Computed values

## tetragonal LiO₂Br (P4₂/ncm, no. 138)
rev-vdW-DF2 results
mass density: 3.507 g/cm3
average nearest-neighbor distance: 1.830 Å
cell length a: 4.847 Å
mean Br-site bond distance (CN = 2): 1.783 Å

## Li2Ni3As (R-3m)
vdW-DF2 results
ΔEf: -0.33 eV atom⁻¹

## hexagonal W₃Co₂Al₃ (P6̄2m, no. 189), using the Ti₃Co₂Al₃ cell parameters
r2SCAN results
calculated Eg: 0.00 eV

## trigonal CoAgSn₂ (P3̄m1, no. 164)
PET-OMat-S (machine-learned potential) results
lowest optical phonon frequency at Γ (imaginary shown as negative): 95.23 cm^-1

## orthorhombic TiWNiSi₃ (Amm2, no. 38)
HSE06 results
density of states within about 0.2 eV of the Fermi energy: 0.324 states/eV per atom

## cubic Ba₂CdSeO₆ (Fm3̄m, no. 225)
PBEsol results
longitudinal wave velocity of the polycrystalline aggregate: 5.570 km/s
aggregate shear-wave velocity VS: 3.060 km/s
θD^el: 426.0 K

## monoclinic cadmium sulfate (CdSO₄) (C2/c, no. 15)
HSE06+BSE results
Eb (lowest direct exciton): 1.035 eV
reflectance at 589 nm: 7.256 %
refractive index at 589 nm: 1.737

## orthorhombic Cu₂HgSiTe₄ (Pmn2₁, no. 31)
LDA results
remark: doubtful: it includes the strain energy of another functional's geometry
ΔEf: -0.07 eV atom⁻¹

## monoclinic Ba₂Zn₂Sn (C2/c, no. 15)
HSE06 results
density of states within about 0.2 eV of the Fermi energy: 0.527 states/eV per atom

## monoclinic Sr₂MgNbO₆ (C2/m, no. 12)
vdW-DF-cx results
density of states within about 0.2 eV of the Fermi energy: 0.624 states/eV per atom

## monoclinic Hf₄Mo₃ (C2/m, no. 12)
PET-OMat-S (machine-learned potential) results
remark: without LO-TO splitting
ω_max(Γ): 181 cm^-1

## orthorhombic Ag₂SnBiTe₄ (Imma, no. 74), Imma site ordering, fraction of unlike pairs = 46%
r2SCAN results
mass density: 7.624 g/cm3
average nearest-neighbor distance: 3.024 Å
cell length a: 8.643 Å
lattice constant b: 8.663 Å
c lattice constant: 12.26 Å

## rhombohedral Al4C3 (R-3m), +3.38% shear strain between [0001] and [11-20]
HSE06 results
calculated Eg: 2.10 eV
lab value: unstrained Al4C3 (R-3m): band gap 3.0 eV (approximate value)

## cubic Sc₂GeO₄ (Fd3̄m, no. 227), under 8 GPa
LAK results
calculated Eg: 2.18 eV

## orthorhombic WAs (Pnma, no. 62)
vdW-DF-cx results
density of states within about 0.2 eV of the Fermi energy: 0.483 states/eV per atom

## monoclinic Ag₂ZnSnSeTe₃ (Cm, no. 8)
N12-SX results
calculated Eg: 0.30 eV

## orthorhombic AlMo₅ (Cmmm, no. 65)
r2SCAN results
θD^el: 434.8 K

## triclinic C₄N₅Se₃ (P1̄, no. 2), -2% (001) biaxial strain
r2SCAN+rVV10 results
remark: doubtful: the average over energy may be far from the value at the Fermi level itself, and can even change the other way
density of states within about 0.4 eV of the Fermi energy: 0.173 states/eV per atom

## tetragonal Y₄HfAu₅ (P4/mmm, no. 123)
PBEsol results
remark: doubtful
density of states within about 0.2 eV of the Fermi energy: 0.798 states/eV per atom

## C14H18Br2At2N2 (P-1)
PBEsol results
bulk modulus K: 4 GPa

## monoclinic PbTiAs₂O₈ (C2/m, no. 12)
LC-ωPBE results
calculated Eg: 9.14 eV

## triclinic LiB₃S₅ (P1, no. 1)
HSE06 results
ΔEf: -0.62 eV atom⁻¹

## tetragonal NaAgZnSnS₄ (I4̄, no. 82)
DD-r2SCANH results
calculated Eg: 2.42 eV

## tetragonal HfAg (P4/nmm, no. 129), [100], [001] shear strain component = +2.25%
HSE06 results
density of states within about 0.2 eV of the Fermi energy: 0.410 states/eV per atom
mean Fermi velocity ⟨vF⟩: 5.735 10⁵ m/s

## VSnS3Se (Ima2)
PET-OMat-S (machine-learned potential) results
ΔEf: -0.53 eV atom⁻¹

## orthorhombic BaSrP₂F₁₀ (Imm2, no. 44)
PBEsol results
remark: doubtful: it relaxed to a cell whose proportions differ from the given one's by over 8%
electron effective mass m*: 1.85 m_e

## tetragonal CdPb₄Se₅ (I4/mmm, no. 139)
PET-OMat-S (machine-learned potential) results
remark: without LO-TO splitting
ω_max(Γ): 162 cm^-1

## ZrSn₃Se₈, ultrathin sheet
LDA results
calculated Eg: 0.00 eV

## orthorhombic Co₅Ni₃ (Cmmm, no. 65)
LDA results
density of states within about 0.2 eV of the Fermi energy: 1.149 states/eV per atom
DOS spin polarization near EF: -70.05 %
maximum local spin moment: 1.589 Bohr magnetons

## orthorhombic La₂Pt₈P (Amm2, no. 38), +2.4% uniaxial strain parallel to [100]
r2SCAN results
density of states within about 0.4 eV of the Fermi energy: 0.442 states/eV per atom
strain energy Es: 6.449 meV atom⁻¹
applied uniaxial stress (σ > 0 for tension): 4.574 GPa

## tetragonal SrCu₂O₂ (I4₁/amd, no. 141)
r2SCAN+D4 results
hole eff. mass (directional harmonic avg.): 0.783 m_e

## trigonal ruthenium(III) iodide (RuI₃) (P3̄1m, no. 162)
rVV10 results
magnetization M: 0.20 μ_B/atom